formula & space group & functional & remark & m$_e$* [m_e] \\
\hline
Zn2CdHgSe4 & I-42m & GGA-PBEsol & - & 0.04 \\
HgScOSe & C2/m & WC & - & 0.76 \\
rhombohedral Sc$_2$Se$_3$ & R$\bar{3}$, rhombohedral & r²SCAN+D3(BJ) & - & 1.06 \\
Cu2CdTiS2Se2 & Fmm2 & GGA-PBEsol & - & 0.81 \\
tetragonal MgBa$_2$S$_2$BrCl & I4mm, tetragonal & WC & - & 0.79 \\
monoclinic GaAl$_3$InPAs$_4$ & Cm, monoclinic & r²SCAN & doubtful & 0.34 \\
CaClI & C2/m & r²SCAN+D3(BJ) & doubtful & 0.81 \\
monoclinic Sb$_2$OSe$_2$ & C2/m, monoclinic & r²SCAN+D3(BJ) & - & 0.35 \\
SrGe2Br6 & C2/m & r²SCAN+rVV10 & - & 0.62 \\
tetragonal ZnCdMg$_2$O$_4$ & P$\bar{4}$m2, tetragonal & r²SCAN & - & 0.29 \\
tetragonal V$_2$BiLuO$_8$ & I$\bar{4}$m2, tetragonal & GGA-PBEsol & - & 1.46 \\
Sr3PbTe4 & P4/mmm & GGA-PBEsol & - & 0.16 \\